Simulation summary

Within transition-state theory on rev-vdW-DF2 with r²SCAN+rVV10's prefactor, a lone Mg ad-atom directly on AlN(10-10), with no layer in between (remark: the same calculation in r2SCAN+rVV10 missed its lab check on barriers) is found to have an adatom hop rate per path along the easy diffusion direction at 25 °C of 4.3e+09 s⁻¹, an adatom hop rate per path along the easy diffusion direction at 100 °C of 1.7e+10 s⁻¹, an adatom hop rate per path along the easy diffusion direction at 250 °C of 7.9e+10 s⁻¹ and an adatom hop rate per path along the easy diffusion direction at 400 °C of 1.9e+11 s⁻¹. Within transition-state theory on PBEsol, a single nitrogen atom on the (110) face of rhodium (remark: the same calculation in r2SCAN+rVV10 missed its lab check on barriers) is found to have an adatom hop rate per path along the easy diffusion direction at 25 °C of 11000 s⁻¹, an adatom hop rate per path along the easy diffusion direction at 100 °C of 720000 s⁻¹, an adatom hop rate per path along the easy diffusion direction at 250 °C of 8.7e+07 s⁻¹ and an adatom hop rate per path along the easy diffusion direction at 400 °C of 1.2e+09 s⁻¹. Within transition-state theory on r²SCAN+rVV10, a single chromium atom on the (0001) face of ruthenium (remark: this method missed its lab check on barriers; functionals disagree on its spin; only a scale, as the barrier is under 3 kT) is found to have an adatom hop rate per path along the easy diffusion direction at 400 °C of 1.6e+11 s⁻¹. a single In adatom on monolayer 1T-ZrS2 was studied in transition-state theory on HSE06//r²SCAN+rVV10 with r²SCAN+rVV10's prefactor (remark: the same calculation in r2SCAN+rVV10 missed its lab check on barriers; the program warned about an electronic state; may depend on the cell and k-mesh), where its adatom hop rate per path along the easy diffusion direction at 25 °C equals 2.6e+10 s⁻¹ and its adatom hop rate per path along the easy diffusion direction at 100 °C equals 5.5e+10 s⁻¹. Within transition-state theory on PBEsol with r²SCAN+rVV10's prefactor, a single Mn adatom on Cu(110) under 1.5% of biaxial tension (remark: not checked against measurements; only a scale, as the barrier is under 3 kT) is found to have an adatom hop rate per path along the easy diffusion direction at 400 °C of 1.4e+11 s⁻¹. a single Rh adatom on monolayer MoTe2 was studied in transition-state theory on HSE06//r²SCAN+rVV10 with r²SCAN+rVV10's prefactor (remark: the same calculation in r2SCAN+rVV10 missed its lab check on barriers), where its adatom hop rate per path along the easy diffusion direction at 25 °C equals 7.6 s⁻¹, its adatom hop rate per path along the easy diffusion direction at 100 °C equals 2000 s⁻¹, its adatom hop rate per path along the easy diffusion direction at 250 °C equals 1.1e+06 s⁻¹ and its adatom hop rate per path along the easy diffusion direction at 400 °C equals 3.8e+07 s⁻¹. Within transition-state theory on HSE06//r²SCAN+rVV10 with r²SCAN+rVV10's prefactor, an adsorbed Fe monomer on the clean (0001) surface of beta-Si3N4 (remark: the same calculation in r2SCAN+rVV10 missed its lab check on barriers; the surface is metastable, as it has a lower form) is found to have an adatom hop rate per path along the easy diffusion direction at 25 °C of 9.7e-14 s⁻¹, an adatom hop rate per path along the easy diffusion direction at 100 °C of 1.3e-08 s⁻¹, an adatom hop rate per path along the easy diffusion direction at 250 °C of 0.0096 s⁻¹ and an adatom hop rate per path along the easy diffusion direction at 400 °C of 17 s⁻¹. an isolated Au adatom on strained Al(111) (in-plane εxx = εyy = −3%) was studied in transition-state theory on r²SCAN+rVV10 (remark: not checked against measurements), where its adatom hop rate per path along the easy diffusion direction at 25 °C equals 1e+10 s⁻¹ and its adatom hop rate per path along the easy diffusion direction at 100 °C equals 2.7e+10 s⁻¹. a single Os adatom on bare RuAl(110) was studied in transition-state theory on r²SCAN+rVV10 with rev-vdW-DF2's prefactor (remark: this method missed its lab check on barriers; the program warned about an electronic state; the slab's magnetism may be an artefact), where its adatom hop rate per path along the easy diffusion direction at 25 °C equals 2e-06 s⁻¹, its adatom hop rate per path along the easy diffusion direction at 100 °C equals 0.0082 s⁻¹, its adatom hop rate per path along the easy diffusion direction at 250 °C equals 110 s⁻¹ and its adatom hop rate per path along the easy diffusion direction at 400 °C equals 21000 s⁻¹. Within transition-state theory on HSE06//r²SCAN+rVV10 with r²SCAN+rVV10's prefactor, a lone Nb ad-atom directly on GaN(10-10), with no layer in between (remark: the same calculation in r2SCAN+rVV10 missed its lab check on barriers; the adatom is metastable, as it's lower once it enters or rearranges the surface; assumes that the spin changes freely along the path) is found to have an adatom hop rate per path along the easy diffusion direction at 25 °C of 4.2e-06 s⁻¹, an adatom hop rate per path along the easy diffusion direction at 100 °C of 0.021 s⁻¹, an adatom hop rate per path along the easy diffusion direction at 250 °C of 340 s⁻¹ and an adatom hop rate per path along the easy diffusion direction at 400 °C of 75000 s⁻¹. a single carbon atom on the (100) face of silver was studied in transition-state theory on RPBE (remark: the same calculation in r2SCAN+rVV10 missed its lab check on barriers; the saddle lies beneath the surface; the prefactor is assumed, and may be tenfold off), where its adatom hop rate per path along the easy diffusion direction at 25 °C equals 24 s⁻¹, its adatom hop rate per path along the easy diffusion direction at 100 °C equals 5900 s⁻¹, its adatom hop rate per path along the easy diffusion direction at 250 °C equals 3.4e+06 s⁻¹ and its adatom hop rate per path along the easy diffusion direction at 400 °C equals 1.2e+08 s⁻¹. Within transition-state theory on r²SCAN+rVV10, a single In adatom on monolayer MoSe2 (remark: this method missed its lab check on barriers; the program warned about an electronic state; only a scale, as the barrier is under 3 kT) is found to have an adatom hop rate per path along the easy diffusion direction at 250 °C of 2.3e+11 s⁻¹ and an adatom hop rate per path along the easy diffusion direction at 400 °C of 3.7e+11 s⁻¹. Within transition-state theory on RPBE with r²SCAN+rVV10's prefactor, an isolated Al adatom on strained Ir(111) (in-plane εxx = εyy = −3%) (remark: not checked against measurements; only a scale, as the barrier is under 3 kT) is found to have an adatom hop rate per path along the easy diffusion direction at 400 °C of 2.9e+11 s⁻¹. Within transition-state theory on rev-vdW-DF2 with r²SCAN+rVV10's prefactor, one Pd atom adsorbed on a monolayer of h-BN (remark: the same calculation in r2SCAN+rVV10 missed its lab check on barriers) is found to have an adatom hop rate per path along the easy diffusion direction at 25 °C of 5.2e+08 s⁻¹, an adatom hop rate per path along the easy diffusion direction at 100 °C of 2.5e+09 s⁻¹, an adatom hop rate per path along the easy diffusion direction at 250 °C of 1.6e+10 s⁻¹ and an adatom hop rate per path along the easy diffusion direction at 400 °C of 4.2e+10 s⁻¹. Within transition-state theory on r²SCAN+rVV10, a single Ag adatom on Ge(100)-(2×1), with one H on each dimer atom (remark: this method missed its lab check on barriers; it lies within the top layers, so is no ordinary adatom; may depend on the cell and k-mesh; only a scale, as the barrier is under 3 kT) is found to have an adatom hop rate per path along the easy diffusion direction at 400 °C of 9e+10 s⁻¹. Within transition-state theory on r²SCAN+rVV10, Sb adatom/4H-SiC(0001):H (one H on each outermost Si) (remark: this method missed its lab check on barriers; it may desorb before it hops; it has partly or wholly broken a bond of the surface) is found to have an adatom hop rate per path along the easy diffusion direction at 25 °C of 1.5e-15 s⁻¹, an adatom hop rate per path along the easy diffusion direction at 100 °C of 7.7e-10 s⁻¹, an adatom hop rate per path along the easy diffusion direction at 250 °C of 0.0025 s⁻¹ and an adatom hop rate per path along the easy diffusion direction at 400 °C of 10 s⁻¹.